First-principles data

An O atom (neighbours Ga at 1.81 Å (which has 4 O), Ga at 1.86 Å (4 O), Ga at 2.11 Å (5 O)) in amorphous indium-gallium oxide (1:5 In:Ga) (quenched, defect-free, sample ID 6, 1 eV broadening applied, energy calibrant: measured ZnO peak) was studied in r2SCAN with half a core hole (remark: not checked against measurements; a learned potential made the glass), where its peak cross-section of the O K-edge absorption (1st of 3 peaks) equals 1.15 Mb, its peak cross-section of the O K-edge absorption (2nd of 3 peaks) equals 1.06 Mb and its peak cross-section of the O K-edge absorption (3rd of 3 peaks) equals 0.55 Mb.

Within r2SCAN with a full core hole, an O atom (of a hydroxyl; neighbours Zn at 2.02 Å (which has 4 O), In at 2.16 Å (5 O), In at 2.34 Å (6 O); H at 1.010 Å; 1.01 Å from the defect) at interstitial H (charge +1; as a hydroxyl; nearest metals Zn at 2.4 Å, Zn at 2.6 Å, Zn at 2.6 Å, In at 2.7 Å and In at 2.8 Å) in amorphous In-Zn oxide (In:Zn = 1:2) (1 eV broadening, energy scale calibrated to ZnO's measured peak) (remark: not checked against measurements; a learned potential made the glass) is found to have a peak cross-section of the O K-edge absorption (1st of 2 peaks) of 0.76 Mb and a peak cross-section of the O K-edge absorption (2nd of 2 peaks) of 1.65 Mb.

Within r2SCAN with half a core hole, an O atom (neighbours Ga at 1.82 Å (which has 4 O), Zn at 1.89 Å (3 O), Ga at 1.91 Å (4 O); 2.81 Å from the defect) at an O vacancy (charge 0; the missing O was bonded to 2 Ga and 1 Zn; nearest metals Zn at 1.4 Å, Ga at 1.7 Å, Ga at 3.0 Å, Ga at 3.1 Å and Ga at 3.4 Å) in amorphous Ga-Zn oxide (Ga:Zn = 1:1) (1 eV broadening, energy scale calibrated to ZnO's measured peak) (remark: not checked against measurements; a learned potential made the glass) is found to have a peak cross-section of the O K-edge absorption (the only peak) of 1.30 Mb.

An O atom (neighbours Zn at 1.91 Å (which has 4 O), Zn at 2.01 Å (4 O), In at 2.30 Å (6 O)) in amorphous In-Zn oxide (In:Zn = 2:1) (defect-free, quenched sample 5, 1 eV broadening, energy scale calibrated to ZnO's measured peak) was studied in r2SCAN with half a core hole (remark: not checked against measurements; a learned potential made the glass), where its peak cross-section of the O K-edge absorption (1st of 3 peaks) equals 1.34 Mb, its peak cross-section of the O K-edge absorption (2nd of 3 peaks) equals 0.95 Mb and its peak cross-section of the O K-edge absorption (3rd of 3 peaks) equals 0.45 Mb.

An O atom (neighbours Ga at 1.87 Å (which has 4 O), Ga at 1.88 Å (4 O), Ga at 1.92 Å (4 O); 2.9 Å from the defect) at an O vacancy (charge 0; the missing O was bonded to 1 In and 2 Ga; nearest metals Ga at 1.6 Å, In at 1.7 Å, Ga at 2.8 Å, Ga at 3.2 Å and Ga at 3.6 Å) in amorphous InGaZnO_x (In/Ga/Zn molar ratio 2/3/1) (1 eV line broadening, absolute energy scale set by the measured peak of ZnO) was studied in r2SCAN with a full core hole (remark: not checked against measurements; a learned potential made the glass; includes a lasting rearrangement of the glass), where its peak cross-section of the O K-edge absorption (1st of 2 peaks) equals 1.52 Mb and its peak cross-section of the O K-edge absorption (2nd of 2 peaks) equals 1.05 Mb.

An O atom (neighbours Ga at 1.86 Å (which has 4 O), In at 2.06 Å (4 O), In at 2.18 Å (6 O)) in amorphous InGaZnO_x (In/Ga/Zn molar ratio 3/1/1) (quenched, defect-free, sample ID 5, 1 eV broadening applied, energy calibrant: measured ZnO peak) was studied in LAK with a full core hole on r2SCAN geometries (remark: not checked against measurements; a learned potential made the glass), where its peak cross-section of the O K-edge absorption (1st of 3 peaks) equals 1.01 Mb, its peak cross-section of the O K-edge absorption (2nd of 3 peaks) equals 0.87 Mb and its peak cross-section of the O K-edge absorption (3rd of 3 peaks) equals 0.53 Mb.

An O atom (of a hydroxyl; neighbours Ga at 1.90 Å (which has 4 O), Zn at 1.97 Å (4 O); H at 1.032 Å; 1.03 Å from the defect) at interstitial H (charge +1; as a hydroxyl; nearest metals Ga at 2.3 Å, Zn at 2.3 Å, Ga at 2.7 Å, Ga at 3.0 Å and Ga at 3.6 Å) in amorphous gallium-zinc oxide (5:1 Ga:Zn) (1 eV line broadening, absolute energy scale set by the measured peak of ZnO) was studied in LAK with a full core hole on r2SCAN geometries (remark: not checked against measurements; a learned potential made the glass), where its peak cross-section of the O K-edge absorption (1st of 4 peaks) equals 1.04 Mb, its peak cross-section of the O K-edge absorption (2nd of 4 peaks) equals 0.88 Mb, its peak cross-section of the O K-edge absorption (3rd of 4 peaks) equals 0.96 Mb and its peak cross-section of the O K-edge absorption (4th of 4 peaks) equals 0.51 Mb.

Within r2SCAN with half a core hole, an O atom (of a hydroxyl; neighbours Ga at 1.92 Å (which has 4 O), In at 2.13 Å (6 O); H at 0.976 Å; 0.98 Å from the defect) at interstitial H (charge +1; as a hydroxyl; nearest metals Ga at 2.5 Å, In at 2.6 Å, Ga at 2.7 Å, Ga at 2.8 Å and In at 3.2 Å) in amorphous indium-gallium oxide (1:2 In:Ga) (1 eV line broadening, absolute energy scale set by the measured peak of ZnO) (remark: not checked against measurements; a learned potential made the glass) is found to have a peak cross-section of the O K-edge absorption (1st of 3 peaks) of 0.50 Mb, a peak cross-section of the O K-edge absorption (2nd of 3 peaks) of 1.64 Mb and a peak cross-section of the O K-edge absorption (3rd of 3 peaks) of 0.62 Mb.

Within r2SCAN with a full core hole, an O atom (neighbours In at 2.15 Å (which has 5 O), In at 2.17 Å (6 O), In at 2.20 Å (6 O), In at 2.24 Å (6 O)) in amorphous InGaZnO_x (In/Ga/Zn molar ratio 10/1/1) (quenched, defect-free, sample ID 7, 1 eV broadening applied, energy calibrant: measured ZnO peak) (remark: not checked against measurements; a learned potential made the glass) is found to have a peak cross-section of the O K-edge absorption (1st of 3 peaks) of 1.11 Mb, a peak cross-section of the O K-edge absorption (2nd of 3 peaks) of 0.55 Mb and a peak cross-section of the O K-edge absorption (3rd of 3 peaks) of 0.80 Mb.

Within LAK with a full core hole on r2SCAN geometries, an O atom (neighbours Zn at 1.94 Å (which has 4 O), Ga at 1.95 Å (5 O), In at 2.15 Å (6 O), In at 2.24 Å (6 O)) in amorphous InGaZnO4 quenched at 270 K/ps (quenched, defect-free, sample ID 3, 1 eV broadening applied, energy calibrant: measured ZnO peak) (remark: not checked against measurements; a learned potential made the glass) is found to have a peak cross-section of the O K-edge absorption (1st of 3 peaks) of 0.90 Mb, a peak cross-section of the O K-edge absorption (2nd of 3 peaks) of 0.91 Mb and a peak cross-section of the O K-edge absorption (3rd of 3 peaks) of 0.70 Mb.

Within LAK with a full core hole on r2SCAN geometries, an O atom (neighbours Ga at 1.81 Å (which has 4 O), Zn at 2.04 Å (5 O), In at 2.11 Å (6 O)) in amorphous In-Ga-Zn oxide (In:Ga:Zn = 1:2:1) (defect-free, quenched sample 7, 1 eV broadening, energy scale calibrated to ZnO's measured peak) (remark: not checked against measurements; a learned potential made the glass) is found to have a peak cross-section of the O K-edge absorption (1st of 4 peaks) of 1.02 Mb, a peak cross-section of the O K-edge absorption (2nd of 4 peaks) of 0.74 Mb, a peak cross-section of the O K-edge absorption (3rd of 4 peaks) of 0.81 Mb and a peak cross-section of the O K-edge absorption (4th of 4 peaks) of 0.62 Mb.

An O atom (neighbours Zn at 2.01 Å (which has 5 O), In at 2.15 Å (5 O), In at 2.22 Å (6 O), In at 2.24 Å (5 O)) in amorphous In-Ga-Zn oxide (In:Ga:Zn = 4:2:3) (defect-free, quenched sample 5, 1 eV broadening, energy scale calibrated to ZnO's measured peak) was studied in r2SCAN with half a core hole (remark: not checked against measurements; a learned potential made the glass), where its peak cross-section of the O K-edge absorption (1st of 3 peaks) equals 1.19 Mb, its peak cross-section of the O K-edge absorption (2nd of 3 peaks) equals 0.69 Mb and its peak cross-section of the O K-edge absorption (3rd of 3 peaks) equals 0.65 Mb.

An O atom (neighbours Ga at 1.88 Å (which has 4 O), Zn at 1.99 Å (4 O), Zn at 2.08 Å (5 O), Zn at 2.20 Å (4 O); 2.79 Å from the defect) at an O vacancy (charge 0; the missing O was bonded to 2 In and 2 Zn; nearest metals Zn at 1.4 Å, In at 1.8 Å, Zn at 2.3 Å, In at 3.1 Å and Zn at 3.2 Å) in amorphous InGaZnO_x (In/Ga/Zn molar ratio 1/3/2) (1 eV line broadening, absolute energy scale set by the measured peak of ZnO) was studied in r2SCAN with a full core hole (remark: not checked against measurements; a learned potential made the glass), where its peak cross-section of the O K-edge absorption (1st of 4 peaks) equals 1.23 Mb, its peak cross-section of the O K-edge absorption (2nd of 4 peaks) equals 0.73 Mb, its peak cross-section of the O K-edge absorption (3rd of 4 peaks) equals 0.49 Mb and its peak cross-section of the O K-edge absorption (4th of 4 peaks) equals 0.48 Mb.

An O atom (neighbours Ga at 1.86 Å (which has 4 O), Zn at 2.02 Å (4 O), Zn at 2.11 Å (4 O), Zn at 2.14 Å (4 O)) in amorphous Ga-Zn oxide (Ga:Zn = 1:5) (defect-free, quenched sample 6, 1 eV broadening, energy scale calibrated to ZnO's measured peak) was studied in r2SCAN with a full core hole (remark: not checked against measurements; a learned potential made the glass), where its peak cross-section of the O K-edge absorption (1st of 2 peaks) equals 1.38 Mb and its peak cross-section of the O K-edge absorption (2nd of 2 peaks) equals 0.41 Mb.

Within LAK with a full core hole on r2SCAN geometries, an O atom (neighbours In at 2.16 Å (which has 5 O), In at 2.17 Å (5 O), In at 2.21 Å (5 O), In at 2.22 Å (6 O)) in In2O3 with an amorphous structure (quenched, defect-free, sample ID 6, 1 eV broadening applied, energy calibrant: measured ZnO peak) (remark: not checked against measurements; a learned potential made the glass) is found to have a peak cross-section of the O K-edge absorption (1st of 4 peaks) of 1.23 Mb, a peak cross-section of the O K-edge absorption (2nd of 4 peaks) of 0.75 Mb, a peak cross-section of the O K-edge absorption (3rd of 4 peaks) of 0.61 Mb and a peak cross-section of the O K-edge absorption (4th of 4 peaks) of 0.34 Mb.

The mean spectrum of 64 random O atoms in amorphous InGaZnO_x (In/Ga/Zn molar ratio 2/2/1) (defect-free, 1 eV broadening, energy axis calibrated against the measured ZnO peak) was studied in LAK with a full core hole on r2SCAN geometries (remark: not checked against measurements; a learned potential made the glass), where its peak cross-section of the O K-edge absorption (the only peak) equals 0.92 Mb.

An O atom (neighbours Zn at 1.98 Å (which has 4 O), In at 2.15 Å (5 O), In at 2.20 Å (5 O), In at 2.27 Å (6 O)) in amorphous InGaZnO_x (In/Ga/Zn molar ratio 2/1/3) (quenched, defect-free, sample ID 5, 1 eV broadening applied, energy calibrant: measured ZnO peak) was studied in r2SCAN with a full core hole (remark: not checked against measurements; a learned potential made the glass), where its peak cross-section of the O K-edge absorption (1st of 3 peaks) equals 1.24 Mb, its peak cross-section of the O K-edge absorption (2nd of 3 peaks) equals 0.70 Mb and its peak cross-section of the O K-edge absorption (3rd of 3 peaks) equals 0.41 Mb.

An O atom (neighbours Ga at 1.95 Å (which has 5 O), Ga at 1.99 Å (5 O), Ga at 2.01 Å (5 O), Ga at 2.08 Å (6 O)) in amorphous InGaZnO_x (In/Ga/Zn molar ratio 1/4/1) (quenched, defect-free, sample ID 2, 1 eV broadening applied, energy calibrant: measured ZnO peak) was studied in LAK with a full core hole on r2SCAN geometries (remark: not checked against measurements; a learned potential made the glass), where its peak cross-section of the O K-edge absorption (1st of 2 peaks) equals 1.64 Mb and its peak cross-section of the O K-edge absorption (2nd of 2 peaks) equals 0.80 Mb.

An O atom (neighbours Ga at 1.90 Å (which has 5 O), Ga at 2.01 Å (5 O), In at 2.10 Å (6 O), In at 2.33 Å (6 O)) in amorphous indium-gallium oxide (2:1 In:Ga) (quenched, defect-free, sample ID 8, 1 eV broadening applied, energy calibrant: measured ZnO peak) was studied in r2SCAN with half a core hole (remark: not checked against measurements; a learned potential made the glass), where its peak cross-section of the O K-edge absorption (1st of 3 peaks) equals 1.28 Mb, its peak cross-section of the O K-edge absorption (2nd of 3 peaks) equals 1.01 Mb and its peak cross-section of the O K-edge absorption (3rd of 3 peaks) equals 0.42 Mb.

An O atom (neighbours Zn at 1.84 Å (which has 3 O), Zn at 1.96 Å (4 O), Zn at 1.99 Å (3 O), Zn at 2.03 Å (4 O); 1.88 Å from the defect) at an O vacancy (charge 0; the missing O was bonded to 1 In and 4 Zn; nearest metals Zn at 1.7 Å, Zn at 1.7 Å, In at 2.3 Å, Zn at 2.3 Å and Zn at 2.4 Å) in amorphous In-Zn oxide (In:Zn = 1:5) (1 eV broadening, energy scale calibrated to ZnO's measured peak) was studied in LAK with a full core hole on r2SCAN geometries (remark: not checked against measurements; a learned potential made the glass; it may ionize in a larger cell), where its peak cross-section of the O K-edge absorption (1st of 2 peaks) equals 0.47 Mb and its peak cross-section of the O K-edge absorption (2nd of 2 peaks) equals 0.94 Mb.

Within LAK with a full core hole on r2SCAN geometries, an O atom (neighbours Ga at 1.84 Å (which has 4 O), Ga at 2.08 Å (6 O), In at 2.13 Å (4 O), In at 2.39 Å (6 O)) in amorphous InGaZnO_x (In/Ga/Zn molar ratio 3/2/1) (quenched, defect-free, sample ID 5, 1 eV broadening applied, energy calibrant: measured ZnO peak) (remark: not checked against measurements; a learned potential made the glass) is found to have a peak cross-section of the O K-edge absorption (1st of 3 peaks) of 0.83 Mb, a peak cross-section of the O K-edge absorption (2nd of 3 peaks) of 1.14 Mb and a peak cross-section of the O K-edge absorption (3rd of 3 peaks) of 0.92 Mb.

An O atom (neighbours Ga at 1.82 Å (which has 4 O), Ga at 1.83 Å (4 O), Zn at 2.02 Å (4 O); 2.28 Å from the defect) at an O vacancy (charge +2; the missing O was bonded to 3 Ga; nearest metals Ga at 2.3 Å, Ga at 2.4 Å, Ga at 2.7 Å, Zn at 2.9 Å and Ga at 3.1 Å) in amorphous gallium-zinc oxide (2:1 Ga:Zn) (1 eV line broadening, absolute energy scale set by the measured peak of ZnO) was studied in r2SCAN with a full core hole (remark: not checked against measurements; a learned potential made the glass; includes a lasting rearrangement of the glass), where its peak cross-section of the O K-edge absorption (1st of 4 peaks) equals 1.21 Mb, its peak cross-section of the O K-edge absorption (2nd of 4 peaks) equals 0.66 Mb, its peak cross-section of the O K-edge absorption (3rd of 4 peaks) equals 0.49 Mb and its peak cross-section of the O K-edge absorption (4th of 4 peaks) equals 0.42 Mb.

Within r2SCAN with a full core hole, an O atom (neighbours Ga at 1.82 Å (which has 4 O), Ga at 1.84 Å (4 O), Zn at 1.97 Å (4 O)) in amorphous InGaZnO_x (In/Ga/Zn molar ratio 1/3/6) (quenched, defect-free, sample ID 6, 1 eV broadening applied, energy calibrant: measured ZnO peak) (remark: not checked against measurements; a learned potential made the glass) is found to have a peak cross-section of the O K-edge absorption (1st of 3 peaks) of 1.03 Mb, a peak cross-section of the O K-edge absorption (2nd of 3 peaks) of 1.20 Mb and a peak cross-section of the O K-edge absorption (3rd of 3 peaks) of 0.36 Mb.

Within LAK with a full core hole on r2SCAN geometries, an O atom (neighbours Ga at 1.91 Å (which has 5 O), In at 2.10 Å (5 O), In at 2.12 Å (6 O)) in amorphous indium-gallium oxide (1:1 In:Ga) (quenched, defect-free, sample ID 8, 1 eV broadening applied, energy calibrant: measured ZnO peak) (remark: not checked against measurements; a learned potential made the glass) is found to have a peak cross-section of the O K-edge absorption (1st of 3 peaks) of 0.97 Mb, a peak cross-section of the O K-edge absorption (2nd of 3 peaks) of 0.68 Mb and a peak cross-section of the O K-edge absorption (3rd of 3 peaks) of 0.60 Mb.